Computed values

With DFT-r2SCAN, we obtain for the (001) face of Ti3Rh (Cmcm) (slab thickness = 8.8 Å) an average nearest-neighbor distance ⟨d_NN⟩ of 2.592 Å, a slab thickness d between the centres of the outermost atoms of 6.502 Å and a minimum interatomic distance of 2.496 Å.
With DFT-HSE06, we obtain for the (11-20) face of Al4PAsSb2 (P3m1) (slab thickness = 8.3 Å) an average nearest-neighbor distance ⟨d_NN⟩ of 2.472 Å, a slab thickness d between the centres of the outermost atoms of 7.169 Å and a minimum interatomic distance of 2.289 Å.
With DFT-HSE06, we obtain for the (010) surface of Ga2SSe2 (Cm) (9.4 Å film) an average nearest-neighbor distance ⟨d_NN⟩ of 2.297 Å, a slab thickness d between the centres of the outermost atoms of 9.535 Å and a minimum interatomic distance of 2.172 Å.
With DFT-PBEsol, we obtain for the (001) face of cattierite (CoS2) (slab thickness = 10.8 Å) an average nearest-neighbor distance ⟨d_NN⟩ of 2.173 Å, a slab thickness d between the centres of the outermost atoms of 9.412 Å and a minimum interatomic distance of 2.160 Å.